Simulation summary

bulk Ge (Fd-3m) containing N_Ge defects at a site fraction of 0.781% (3.4×10²⁰ cm⁻³), periodic array of neutral dopants, at the undoped r2SCAN lattice, no spin-orbit coupling, conduction band edge taken at L
functional: LAK on r2SCAN geometries
remark: not checked against measurements
band velocity relative to the undoped band's (corrected for the array's band folding, conduction band, at the level that one electron per dopant would reach): 0.69
spectral weight kept by the unfolded band (conduction band, at the level that one electron per dopant would reach): 82 %
share of the band on N (conduction band, at the level that one electron per dopant would reach): 3.3 %
share of the band on the replaced atom before doping (conduction band, at the level that one electron per dopant would reach): 0.8 %

InGaZnO4 (space group R3m) doped with 3.1×10²¹ cm⁻³ Ge on 25% of the Zn sites, crystal with Ga and Zn in separate layers, periodic array of neutral dopants, at the undoped r2SCAN lattice, no spin-orbit coupling
functional: LAK on r2SCAN geometries
remark: not checked against measurements
band velocity relative to the undoped band's (corrected for the array's band folding, at the Fermi surface): 1.07
spectral weight kept by the unfolded band (at the Fermi surface): 78 %
share of the band on Ge (at the Fermi surface): 8.5 %
share of the band on the replaced atom before doping (at the Fermi surface): 2.0 %

heavily doped SiGe (F-43m) with 3.7% substitution of Ge by Al ([Al] = 8.7×10²⁰ cm⁻³), ordered alloy, periodic array of neutral dopants, at the undoped r2SCAN lattice, no spin-orbit coupling
functional: LAK on r2SCAN geometries
remark: not checked against measurements
band velocity relative to the undoped band's (corrected for the array's band folding, at the Fermi surface): 0.98
spectral weight kept by the unfolded band (at the Fermi surface): 92 %
share of the band on Al (at the Fermi surface): 3.6 %
share of the band on the replaced atom before doping (at the Fermi surface): 2.2 %

F-43m 3C-SiC with Te impurities filling 3.7% of the Si sites (N_Te = 1.8×10²¹ cm⁻³), periodic array of neutral dopants, at the undoped r2SCAN lattice, site symmetry -43m, no spin-orbit coupling
functional: LAK on r2SCAN geometries
remark: not checked against measurements; another form is close in energy, and other methods may prefer it
band velocity relative to the undoped band's (corrected for the array's band folding, at the Fermi surface): 0.93
spectral weight kept by the unfolded band (at the Fermi surface): 89 %
share of the band on Te (at the Fermi surface): 21 %
share of the band on the replaced atom before doping (at the Fermi surface): 2.6 %

heavily doped InP (F-43m) with 3.7% substitution of In by Be ([Be] = 7.3×10²⁰ cm⁻³), periodic array of neutral dopants, at the undoped r2SCAN+rVV10 lattice, no spin-orbit coupling
functional: HSE06 on r2SCAN geometries
remark: not checked against measurements
band velocity relative to the undoped band's (corrected for the array's band folding, at the Fermi surface): 0.99
spectral weight kept by the unfolded band (at the Fermi surface): 98 %
share of the band on Be (at the Fermi surface): 0.5 %
share of the band on the replaced atom before doping (at the Fermi surface): 1.0 %

InP (F-43m) with Sn on 3.7% of the In sites (7.3×10²⁰ cm⁻³), periodic array of neutral dopants, at the undoped r2SCAN+rVV10 lattice, no spin-orbit coupling
functional: TASK on r2SCAN geometries
remark: not checked against measurements; its carriers are neither clearly free nor bound
band velocity relative to the undoped band's (corrected for the array's band folding, conduction band, at the level that one electron per dopant would reach): 1.01
spectral weight kept by the unfolded band (conduction band, at the level that one electron per dopant would reach): 94 %
share of the band on Sn (conduction band, at the level that one electron per dopant would reach): 8.4 %
share of the band on the replaced atom before doping (conduction band, at the level that one electron per dopant would reach): 2.1 %

Si (Fd-3m) with As on 0.463% of the Si sites (2.3×10²⁰ cm⁻³), periodic array of neutral dopants, at the undoped r2SCAN lattice, no spin-orbit coupling
functional: LAK on r2SCAN geometries
remark: not checked against measurements
band velocity relative to the undoped band's (corrected for the array's band folding, at the Fermi surface): 0.95
spectral weight kept by the unfolded band (at the Fermi surface): 95 %
share of the band on As (at the Fermi surface): 2.9 %
share of the band on the replaced atom before doping (at the Fermi surface): 0.5 %

InGaZnO4 (space group R3m) doped with 1.4×10²¹ cm⁻³ H on 2.78% of the O sites, crystal with Ga and Zn in separate layers, periodic array of neutral dopants, site beside 1 Ga and 3 Zn, at the undoped r2SCAN lattice, site symmetry m, no spin-orbit coupling
functional: r2SCAN meta-GGA
remark: not checked against measurements
band velocity relative to the undoped band's (corrected for the array's band folding, at the Fermi surface): 0.90
spectral weight kept by the unfolded band (at the Fermi surface): 90 %
share of the band on H (at the Fermi surface): 0.6 %
share of the band on the replaced atom before doping (at the Fermi surface): 1.2 %

F-43m 3C-SiC with Al impurities filling 3.7% of the Si sites (N_Al = 1.8×10²¹ cm⁻³), periodic array of neutral dopants, at the undoped r2SCAN lattice, no spin-orbit coupling
functional: TASK on r2SCAN geometries
remark: not checked against measurements
band velocity relative to the undoped band's (corrected for the array's band folding, at the Fermi surface): 0.91
spectral weight kept by the unfolded band (at the Fermi surface): 86 %
share of the band on Al (at the Fermi surface): 3.3 %
share of the band on the replaced atom before doping (at the Fermi surface): 1.0 %

bulk Ge (Fd-3m) containing C_Ge defects at a site fraction of 1.56% (6.8×10²⁰ cm⁻³), periodic array of neutral dopants, at the undoped r2SCAN lattice, no spin-orbit coupling, conduction band edge taken at L
functional: LAK on r2SCAN geometries
remark: not checked against measurements
band velocity relative to the undoped band's (corrected for the array's band folding, conduction band, at the level that one electron per dopant would reach): 0.87
spectral weight kept by the unfolded band (conduction band, at the level that one electron per dopant would reach): 77 %
share of the band on C (conduction band, at the level that one electron per dopant would reach): 5.2 %
share of the band on the replaced atom before doping (conduction band, at the level that one electron per dopant would reach): 1.6 %

InGaZnO4 (space group R3m) doped with 1.4×10²¹ cm⁻³ Sn on 11.1% of the In sites, crystal with Ga and Zn in separate layers, periodic array of neutral dopants, at the undoped r2SCAN lattice, no spin-orbit coupling
functional: TASK on r2SCAN geometries
remark: not checked against measurements
band velocity relative to the undoped band's (corrected for the array's band folding, at the Fermi surface): 0.99
spectral weight kept by the unfolded band (at the Fermi surface): 96 %
share of the band on Sn (at the Fermi surface): 5.8 %
share of the band on the replaced atom before doping (at the Fermi surface): 2.8 %

heavily doped SiGe (F-43m) with 3.12% substitution of Si by N ([N] = 7.3×10²⁰ cm⁻³), ordered alloy, periodic array of neutral dopants, at the undoped r2SCAN lattice, no spin-orbit coupling
functional: HSE06 on r2SCAN geometries
remark: not checked against measurements
band velocity relative to the undoped band's (corrected for the array's band folding, conduction band, at the level that one electron per dopant would reach): 0.91
spectral weight kept by the unfolded band (conduction band, at the level that one electron per dopant would reach): 76 %
share of the band on N (conduction band, at the level that one electron per dopant would reach): 3.1 %
share of the band on the replaced atom before doping (conduction band, at the level that one electron per dopant would reach): 1.5 %

3C-SiC (F-43m) with As on 3.7% of the Si sites (1.8×10²¹ cm⁻³), periodic array of neutral dopants, at the undoped r2SCAN lattice, no spin-orbit coupling
functional: TASK on r2SCAN geometries
remark: not checked against measurements
band velocity relative to the undoped band's (corrected for the array's band folding, at the Fermi surface): 0.99
spectral weight kept by the unfolded band (at the Fermi surface): 99 %
share of the band on As (at the Fermi surface): 5.1 %
share of the band on the replaced atom before doping (at the Fermi surface): 2.6 %

InAs (F-43m) with O on 1.56% of the As sites (2.8×10²⁰ cm⁻³), periodic array of neutral dopants, at the undoped r2SCAN+rVV10 lattice, no spin-orbit coupling
functional: LAK on r2SCAN geometries
remark: not checked against measurements; its carriers are neither clearly free nor bound
band velocity relative to the undoped band's (corrected for the array's band folding, conduction band, at the level that one electron per dopant would reach): 0.67
spectral weight kept by the unfolded band (conduction band, at the level that one electron per dopant would reach): 81 %
share of the band on O (conduction band, at the level that one electron per dopant would reach): 1.6 %
share of the band on the replaced atom before doping (conduction band, at the level that one electron per dopant would reach): 0.6 %

heavily doped SiGe (F-43m) with 3.12% substitution of Ge by Ga ([Ga] = 7.3×10²⁰ cm⁻³), ordered alloy, periodic array of neutral dopants, at the undoped r2SCAN lattice, no spin-orbit coupling
functional: HSE06 on r2SCAN geometries
remark: not checked against measurements
band velocity relative to the undoped band's (corrected for the array's band folding, at the Fermi surface): 1.01
spectral weight kept by the unfolded band (at the Fermi surface): 94 %
share of the band on Ga (at the Fermi surface): 4.2 %
share of the band on the replaced atom before doping (at the Fermi surface): 1.9 %

β-Ga2O3 (C2/m) with Al on 8.33% of the Ga sites (3.2×10²¹ cm⁻³), periodic array of neutral dopants, site beside 6 O, at the undoped r2SCAN lattice, site symmetry m, no spin-orbit coupling
functional: TASK on r2SCAN geometries
remark: not checked against measurements; another form is close in energy, and other methods may prefer it
band velocity relative to the undoped band's (corrected for the array's band folding, conduction band, at the level that one electron per dopant would reach): 0.98
spectral weight kept by the unfolded band (conduction band, at the level that one electron per dopant would reach): 98 %
share of the band on Al (conduction band, at the level that one electron per dopant would reach): 0.8 %
share of the band on the replaced atom before doping (conduction band, at the level that one electron per dopant would reach): 4.1 %

Sn-substituted SiGe (F-43m, Si-site dopant fraction 6.25%, dopant concentration 1.5×10²¹ cm⁻³), ordered alloy, periodic array of neutral dopants, at the undoped r2SCAN lattice, no spin-orbit coupling
functional: HSE06 on r2SCAN geometries
remark: not checked against measurements
band velocity relative to the undoped band's (corrected for the array's band folding, conduction band, at the level that one electron per dopant would reach): 1.01
spectral weight kept by the unfolded band (conduction band, at the level that one electron per dopant would reach): 98 %
share of the band on Sn (conduction band, at the level that one electron per dopant would reach): 4.0 %
share of the band on the replaced atom before doping (conduction band, at the level that one electron per dopant would reach): 3.0 %

heavily doped GaAs (F-43m) with 1.56% substitution of Ga by Ge ([Ge] = 3.4×10²⁰ cm⁻³), periodic array of neutral dopants, at the undoped r2SCAN lattice, no spin-orbit coupling
functional: TASK on r2SCAN geometries
remark: not checked against measurements
band velocity relative to the undoped band's (corrected for the array's band folding, at the Fermi surface): 0.96
spectral weight kept by the unfolded band (at the Fermi surface): 76 %
share of the band on Ge (at the Fermi surface): 1.8 %
share of the band on the replaced atom before doping (at the Fermi surface): 1.0 %

bulk Ge (Fd-3m) containing Pb_Ge defects at a site fraction of 1.56% (6.8×10²⁰ cm⁻³), periodic array of neutral dopants, at the undoped r2SCAN lattice, no spin-orbit coupling, conduction band edge taken at L
functional: TASK on r2SCAN geometries
remark: not checked against measurements
band velocity relative to the undoped band's (corrected for the array's band folding, conduction band, at the level that one electron per dopant would reach): 1
spectral weight kept by the unfolded band (conduction band, at the level that one electron per dopant would reach): 98 %
share of the band on Pb (conduction band, at the level that one electron per dopant would reach): 1.3 %
share of the band on the replaced atom before doping (conduction band, at the level that one electron per dopant would reach): 1.6 %

ZnO (space group P6_3mc) doped with 5.9×10²⁰ cm⁻³ of Mg replacing 1.39% of the Zn atoms, periodic array of neutral dopants, at the undoped r2SCAN lattice, no spin-orbit coupling
functional: r2SCAN meta-GGA
remark: not checked against measurements
band velocity relative to the undoped band's (corrected for the array's band folding, conduction band, at the level that one electron per dopant would reach): 1
spectral weight kept by the unfolded band (conduction band, at the level that one electron per dopant would reach): 100 %
share of the band on Mg (conduction band, at the level that one electron per dopant would reach): 0.2 %
share of the band on the replaced atom before doping (conduction band, at the level that one electron per dopant would reach): 0.6 %

heavily gallium-doped 3C-SiC (F-43m) with 1.56% silicon-site substitution (7.6×10²⁰ cm⁻³), periodic array of neutral dopants, at the undoped r2SCAN lattice, no spin-orbit coupling
functional: HSE06 on r2SCAN geometries
remark: not checked against measurements; its carriers are neither clearly free nor bound
band velocity relative to the undoped band's (corrected for the array's band folding, valence band, at the level that one hole per dopant would reach): 0.88
spectral weight kept by the unfolded band (valence band, at the level that one hole per dopant would reach): 74 %
share of the band on Ga (valence band, at the level that one hole per dopant would reach): 5.0 %
share of the band on the replaced atom before doping (valence band, at the level that one hole per dopant would reach): 0.4 %

β-Ga2O3:Ge (C2/m, [Ge] = 6.3×10²⁰ cm⁻³, on 1.67% of Ga sites), periodic array of neutral dopants, site beside 4 O, at the undoped r2SCAN lattice, site symmetry m, no spin-orbit coupling
functional: TASK on r2SCAN geometries
remark: not checked against measurements; another form is close in energy, and other methods may prefer it
band velocity relative to the undoped band's (corrected for the array's band folding, at the Fermi surface): 1
spectral weight kept by the unfolded band (at the Fermi surface): 96 %
share of the band on Ge (at the Fermi surface): 2.9 %
share of the band on the replaced atom before doping (at the Fermi surface): 0.9 %

ZnO (space group P6_3mc) doped with 8.8×10²⁰ cm⁻³ of Hf replacing 2.08% of the Zn atoms, periodic array of neutral dopants, at the undoped r2SCAN lattice, no spin-orbit coupling
functional: TASK on r2SCAN geometries
remark: not checked against measurements
band velocity relative to the undoped band's (corrected for the array's band folding, at the Fermi surface): 0.99
spectral weight kept by the unfolded band (at the Fermi surface): 98 %
share of the band on Hf (at the Fermi surface): 0.9 %
share of the band on the replaced atom before doping (at the Fermi surface): 0.9 %

bulk Si (Fd-3m) containing Al_Si defects at a site fraction of 0.463% (2.3×10²⁰ cm⁻³), periodic array of neutral dopants, at the undoped r2SCAN lattice, no spin-orbit coupling
functional: LAK on r2SCAN geometries
remark: not checked against measurements
band velocity relative to the undoped band's (corrected for the array's band folding, at the Fermi surface): 0.95
spectral weight kept by the unfolded band (at the Fermi surface): 87 %
share of the band on Al (at the Fermi surface): 2.3 %
share of the band on the replaced atom before doping (at the Fermi surface): 0.5 %

SnO2 (P42/mnm) with Ti on 3.12% of the Sn sites (8.6×10²⁰ cm⁻³), periodic array of neutral dopants, at the undoped r2SCAN lattice, no spin-orbit coupling
functional: LAK on r2SCAN geometries
remark: not checked against measurements
band velocity relative to the undoped band's (corrected for the array's band folding, conduction band, at the level that one electron per dopant would reach): 0.97
spectral weight kept by the unfolded band (conduction band, at the level that one electron per dopant would reach): 91 %
share of the band on Ti (conduction band, at the level that one electron per dopant would reach): 3.9 %
share of the band on the replaced atom before doping (conduction band, at the level that one electron per dopant would reach): 1.8 %

SnO2 (P42/mnm) with Ge on 4.17% of the Sn sites (1.1×10²¹ cm⁻³), periodic array of neutral dopants, at the undoped r2SCAN lattice, no spin-orbit coupling
functional: TASK on r2SCAN geometries
remark: not checked against measurements
band velocity relative to the undoped band's (corrected for the array's band folding, conduction band, at the level that one electron per dopant would reach): 1.01
spectral weight kept by the unfolded band (conduction band, at the level that one electron per dopant would reach): 99 %
share of the band on Ge (conduction band, at the level that one electron per dopant would reach): 2.6 %
share of the band on the replaced atom before doping (conduction band, at the level that one electron per dopant would reach): 2.3 %

heavily doped InP (F-43m) with 3.7% substitution of P by Ge ([Ge] = 7.3×10²⁰ cm⁻³), periodic array of neutral dopants, at the undoped r2SCAN+rVV10 lattice, no spin-orbit coupling
functional: LAK on r2SCAN geometries
remark: not checked against measurements; its carriers are neither clearly free nor bound
band velocity relative to the undoped band's (corrected for the array's band folding, valence band, at the level that one hole per dopant would reach): 0.96
spectral weight kept by the unfolded band (valence band, at the level that one hole per dopant would reach): 61 %
share of the band on Ge (valence band, at the level that one hole per dopant would reach): 17 %
share of the band on the replaced atom before doping (valence band, at the level that one hole per dopant would reach): 2.7 %

ZnO (space group P6_3mc) doped with 5.9×10²⁰ cm⁻³ of Ga replacing 1.39% of the Zn atoms, periodic array of neutral dopants, at the undoped r2SCAN lattice, no spin-orbit coupling
functional: TASK on r2SCAN geometries
remark: not checked against measurements
band velocity relative to the undoped band's (corrected for the array's band folding, at the Fermi surface): 1
spectral weight kept by the unfolded band (at the Fermi surface): 99 %
share of the band on Ga (at the Fermi surface): 1.4 %
share of the band on the replaced atom before doping (at the Fermi surface): 0.7 %